Formula & Symmetry & Case & Theory & Remark & Result \\
\hline
InGaZnO4 quenched into the amorphous state at 270 K ps⁻¹ & - & O atom (neighbours Ga at 1.84 Å (which has 4 O), Zn at 1.97 Å (4 O), In at 2.08 Å (3 O); 2.93 Å from the defect) at an O vacancy with one H 3.5 Å away (charge -1; as H on metal; the missing O was bonded to 1 In and 3 Zn; the metals nearest to the vacant site are In at 1.6 Å, In at 1.8 Å, Zn at 2.0 Å, Zn at 3.6 Å and In at 3.9 Å) & r2SCAN ΔSCF & not checked against measurements; a learned potential made the glass; metals trap two of the electrons, and in HSE06 such forms are almost never as stable as charge +1; includes a lasting rearrangement of the glass; without the cell's charged background, about 0.2 eV higher per unit of positive charge & O 1s BE shift vs. mean O BE of the defect-free film 0.64 eV \\
gaseous SnCl2(OiPr) & - & name: dichloro(isopropoxo)tin & CCSD(T)//ωB97X-D3(BJ) & not checked against measurements; the ion is at best metastable & AIE 8.05 eV \\
pristine (001) facet of monoclinic-phase WO3 & - & ordered monolayer of the carboxylic acid C12H25NO2 (R-COOH → RCOO* + H*, R = 11-aminoundecyl, H* on a surface anion), 1.84 molecules per nm², 1 per cell & rev-vdW-DF2 & protons moved, so the layer isn't quite the equation's product & total number of gauche linkages in the tails 0 per cell; number of adsorbate–surface bonds averaged over the molecules 1 per molecule; adsorbate–surface O–W bond length 2.18 Å \\
clean Pt(111) & - & surface Pt atom (bonded to 9 Pt, and to C of the adsorbate; 0.2 Å above the adsorbate-free surface's top heavy atom; one of 3 alike) beside the adsorbed product of the step CCTBA → CO* + C11H10Co2O5* (CCTBA dissociates at its Co-C bond), coverage 0.94 per nm² & r2SCAN ΔSCF on r2SCAN+rVV10 geometries & its lab check passed, but had no case like this; the program warned about the relaxation's electronic state; the product may have lower forms & Pt 4f7/2 binding energy (referenced to the Fermi level, calibrated to one measured line) 71.75 eV; E_B(Pt 4f7/2) − E_B(substrate Pt 4f7/2) 0.69 eV; Pt 4f7/2 CLS in the initial-state approximation, relative to the substrate peak 0.32 eV; relaxation contribution to the Pt 4f7/2 chemical shift with respect to the substrate peak 0.37 eV \\
OH-terminated α-cristobalite SiO2(101) bearing 4.9 single Si–OH groups per square nanometer & - & C atom (in C8H17N2Ni; bonded to 2 N and C) of the adsorbed product of the step O-H* + Ni(iPr-amd)2 → O-Ni(iPr-amd)* + HiPr-amd (iPr-amd = N,N'-diisopropylacetamidinato), coverage 0.61 per nm² & PBEsol ΔSCF on r2SCAN+rVV10 geometries & not checked against measurements; the product may have lower forms; less sure, as electrons probably drifted into a level that the hole pulls down & XPS chemical shift of C 1s vs. C bonded to 4 H in CH4(g) 1.49 eV \\
polar Pca2₁ HfO2 containing La on 6.25% of cation sites together with compensating O-site vacancies on 1.56% of O sites & - & (111) film at +2% biaxial strain, one quasi-random Hf30La2O63 cell, lowest unconstrained path found for polarization reversal in 32 formula units & HSE06 on r2SCAN+rVV10 geometries & not checked against measurements & transition-state energy for polarization switching, relative to the initial polar state 43.0 meV per formula unit \\
GaN(10-10), with one NH2 on each top Ga and one H on each top N, after replacing 1.0 NH2 per nm² by Br & - & 0.99 nm² cell & RPBE//r2SCAN+rVV10 & - & vacuum-level shift ΔE_vac from the unmodified surface, with the slab-interior potential as reference 0.42 eV \\
reaction SiH2I2* → SiH2I* + I* on Si-terminated TaSi2(10-12) precovered with 6.5 I per nm² & - & 1.53 nm² cell & RPBE//rev-vdW-DF2 & the surface itself rearranges; an adsorbed state may be short-lived; it may split as it lands; the barrier may be far too high, as the path may not begin at the reactant's lowest pose; the layer rearranges into a higher form than its reference, and a lower one may exist; the search may have missed a lower arrangement of the layer; the reactant is unbound in this method, so this means little & E_TS − E_IS, with the adsorbed reactant as initial state 3.48 eV \\
single Bi adatom at an A step (with a square microfacet) of Zn(0001) & - & - & transition-state theory on PBEsol with r2SCAN+rVV10's prefactor & the same calculation in r2SCAN+rVV10 missed its lab check on barriers; only a scale, as the barrier is under 3 kT & k_terrace per path for hopping (T = 100 °C) 6.8e+10 s⁻¹; k_terrace per path for hopping (T = 250 °C) 1.6e+11 s⁻¹; k_terrace per path for hopping (T = 400 °C) 2.6e+11 s⁻¹ \\
amorphous In-Ga-Zn oxide (In:Ga:Zn = 2:3:1) & - & O atom (bonded to 1 Ga and 2 Zn; 3.25 Å from the defect) at an O vacancy holding two H (charge +2; as one H on metal and a hydroxyl; the missing O was bonded to 1 In and 2 Ga; nearest metals Ga at 1.9 Å, In at 1.9 Å, Ga at 3.1 Å, Ga at 3.2 Å and Ga at 3.6 Å) & HSE06 on r2SCAN geometries & such values missed their lab check; a learned potential made the glass; includes a lasting rearrangement of the glass & electric quadrupole coupling constant C_Q of the O-17 nucleus 4.23 MHz \\
model 3 of the SiO2/Si(001) interface & - & Si dangling bond (backed by three Si, a centre of the Pb family) near the interface, 0.9 Å into the Si from interface 1, total charge 0, reaction: Si-H + H2O → Si-OH + H2 & HISS + transition-state theory with a kT/h prefactor & one path at one site in one model; the reactants have a lower arrangement; not checked against measurements & log10 of the ZPE-corrected forward rate constant in s⁻¹ at 125 °C -3.7; log10 of the ZPE-corrected forward rate constant in s⁻¹ at 400 °C 3.3 \\
clean Mo(110) & - & band of the C-H stretch of CH3 bonded to C (the lower in wavenumber of 2 such; one mode per cell) at the reacting site before the step Et* → CH2=CH2* + H* (earlier: Et is adsorbed alone), 1.1 nm² cell & PBEsol & such values missed their lab check in r2SCAN+rVV10 & harmonic vibrational frequency 2140 cm⁻¹ \\
wurtzite AlN & P63mc & W on Al's site, charge +2, 1 unpaired electron, no free-carrier scattering, averaged over directions & PBEsol (partly with r2SCAN force constants) + T-matrix and Boltzmann transport & the same calculation in r2SCAN missed its lab check on dopants that give free carriers; the defect's scattering is probably a little low; leaves out scattering by the defect's spin or reorientation; rough, as it's largely extrapolated to long waves; from a small supercell, whose images affect the defect strongly; the force constants are rough; sensitive to a small gap between the defect's levels & lattice thermal conductivity at 300 K for a defect concentration of 1 × 10²¹ cm⁻³ 20.6 W/m-K \\
gaseous Gd(C9H15O2)3(phen) (C9H15O2 has SMILES CC(C)C(=O)C=C([O-])C(C)C) & - & from the crystal with space group P21/c, 4 formula units per primitive cell, hypothetical packing copied from the Dy analogue & rev-vdW-DF2 & - & molecular dipole moment 6.36 D; Gd-O bond length (avg.) 2.336 Å; Gd-N bond length (avg.) 2.598 Å \\
hydroxylated α-Al2O3(0001), with 15.3 bridging OH per nm² & - & band of the C-H stretch of CH bonded to two C and Ru (4 modes per cell) at the reacting site after the step O-H* + Ru(EtCp)2 → O-Ru(EtCp)* + EtCpH, 1.4 nm² cell & rev-vdW-DF2 & not checked against measurements; the product may have lower forms & per-cell infrared absorption intensity for light polarized normal to the surface 3.5 km/mol \\
the reactant complex of the gas-phase protolysis SnCl2 + (CH3)3CNH2 → Sn((CH3)3CNH)Cl + HCl & - & singlet & ωB97M-V//ωB97X-D3(BJ) & not checked against measurements & enthalpy relative to the separated reactants at 298 K -108.6 kJ/mol \\